Computed values

formula  symmetry  case  method  remark  result  expt.
perovskite CaO3Tc  -  (121) face  DFT (r2SCAN)  -  ΔE_ads(OH) at the r²SCAN level -1.04 eV; ΔE_ads(OOH) at the r²SCAN level 2.41 eV; OH adsorption energy minus OOH adsorption energy with the r2SCAN meta-GGA functional -3.446 eV  -
ZrGe2O6  Pbcn  -  r²SCAN+rVV10  -  bulk modulus B 237 GPa  -
orthorhombic strontium stannate  Pnma, #62  -  hybrid DFT (HSE06)  or more  HSE06 minimum direct CB1–CB2 splitting near the CBM 3 eV  -
IrLa2Ni2  Immm, #71  (011) face, no spin  r²SCAN+rVV10  -  work function Φ 2.67 eV  -
NiS4Zr2  C2/m, #12  (111) face  DFT (r2SCAN)  -  work function Φ 4.43 eV  -
AsEuRbSe3  P2_1/c, #14  -  hybrid DFT (HSE06)  -  calculated band gap E_g 1.77 eV  -
F40FeGa8Sn7  C2, #5  -  DFT (r2SCAN)  the magnetic order is undecided  magnetic moment 0.07 μ_B/atom  -
zinc molybdate  C2/m, #12  -  hybrid DFT (HSE06)  -  calculated band gap E_g 5.15 eV  ZnMoO4 (wolframite, P2/c): band gap 3.22 eV
α-ferric oxide  R-3c, #167  start: r²SCAN  DFT (r²SCAN)  -  band gap of the r2SCAN starting point for G0W0 1.51 eV  -
BaPbF6  R-3m  -  DFT (r2SCAN)  -  heat of formation -2.95 eV/atom  -
V2C  P-3m1  (01-12) surface  DFT (PBEsol)  -  work function Φ 4.01 eV  -
Cu3TaSe3S  R3m  -  DFT (r2SCAN)  -  r2SCAN-calculated ε_inf 6.40  -
SrPt2As2  P21/c  (302) surface  r²SCAN+rVV10  -  work function Φ 3.89 eV  -
HgSnTe4Tl2  I-42m, #121  -  r²SCAN+rVV10  -  formation energy E_f of the most favorable swap defect between two different elements 0.34 eV  -
GeS8SiSr4  Pmc2_1, #26  -  r²SCAN+rVV10  -  ρ 3.44 g/cm3; decomposition energy (negative if stable) 52 meV atom⁻¹; energy of cohesion 4.64 eV/atom  -
N4O8Zr7  P1, #1  -  DFT (r2SCAN)  -  heat of formation -3.03 eV/atom  -
AlNb6Os  Pm-3, #200  -  DFT (r2SCAN)  -  modulus of rigidity (G) 89 GPa; Young's modulus E 233 GPa  -
Ba2Nb5O9  P4/mmm, #123  -  r²SCAN+rVV10  -  modulus of rigidity (G) 119 GPa; Young's modulus E 298 GPa  -
Pd2SrY  P2_1/m, #11  (20-1) face  r²SCAN+rVV10  -  surface energy 0.96 J/m2  -
Au12Bi16La11Y  P-4, #81  -  HSEsol  -  heat of formation -0.96 eV/atom  -
O11Pr2Te4  C2/c, #15  -  hybrid DFT (HSE06)  4f levels left out  calculated band gap E_g 4.76 eV  -
O8Sr3Ta2  C2/c, #15  -  an optimally tuned hybrid (PBE-based, with a spin-orbit correction)  -  min. direct gap minus E_g (optimally tuned hybrid DFT) 0.00 eV  -
CsCl-type LuRh  -  -  DFT (r2SCAN)  -  bulk modulus B 135 GPa  -
BiClO2Sn  Cmcm, #63  -  r²SCAN+rVV10  -  heat of formation -1.44 eV/atom  -